formula & space group & theory & mean atomic volume [A^3/atom] \\
\hline
TiV2MoO10 & P4 & r2SCAN+U & 12.8 \\